Simulation summary

BaOBr (space group C2/m); HSE06+D3; average distance from the Ba site to its 4 nearest neighbors: 2.815 Å